First-principles data

Within HSE06@PBE, Sr<sub>2</sub>ZrPbO<sub>6</sub> in Fm-3m, no. 225 (in the unit cell of Ba<sub>2</sub>ZrPbO<sub>6</sub>) is found to have a theoretical bandgap energy of 4.05 eV.